hybrid DFT (HSE06) predicts that Cd4ZnHgS6 (space group Cm) (remark: doubtful: it includes the strain energy of another functional's geometry) has an excess enthalpy over a mechanical mixture of Imm2 Cd2HgS3 and Imm2 Cd2ZnS3 of 2.3 meV/atom.